Calculated properties

r²SCAN run on Ni substituting for Al at the Σ9 (221)[1-10] symmetric tilt grain boundary in CsCl-type RuAl, most stable site, one solute atom per 0.80 nm² finished: shortest Ni-Ru distance from the solute = 2.35 Å, shortest Ni-Al distance from the solute = 2.68 Å, net atomic charge of the Ni solute (Bader) = -0.34 e, on-site moment of the Ni solute by Hirshfeld population analysis = 0.00 μ_B, atomic volume of the Ni solute (Voronoi) = 12.3 Å³